When the H-decorated V_O near the interface of SiO₂ on Si₀.₇₅Ge₀.₂₅(001) strained to match Si (within non-crystalline SiO₂, 0.4 Å from interface no. 1) is calculated with r2SCAN (remark: one site in one model; its depth differs with its charge; not checked against measurements), the H dissociation energy to an interstitial site 5.4 Å into a-SiO₂, midgap E_F of Si₀.₇₅Ge₀.₂₅ (positive if bound) is 1.14 eV and the H binding energy, E_F at the bottom of the Si₀.₇₅Ge₀.₂₅ conduction band, reference interstitial H 5.4 Å into amorphous SiO₂, positive when bound is 0.85 eV. When an O dangling bond (backed by one Si) with added H near the interface of SiO2 on Si0.5Ge0.5(001) strained to Si (within non-crystalline SiO₂, 5.5 Å from interface no. 1) is calculated with r2SCAN (remark: one site in one model; a lower structure may be missing; the same calculation in HSE06 missed its lab check), the hydrogen binding energy relative to the interstitial 5.4 Å inside amorphous SiO₂, with the Fermi level at the Si₀.₅Ge₀.₅ valence band maximum (positive if bound) is 3.76 eV, the H dissociation energy to an interstitial site 5.4 Å into a-SiO₂, midgap E_F of Si₀.₅Ge₀.₅ (positive if bound) is 3.62 eV and the H binding energy, E_F at the bottom of the Si₀.₅Ge₀.₅ conduction band, reference interstitial H 5.4 Å into amorphous SiO₂, positive when bound is 3.20 eV.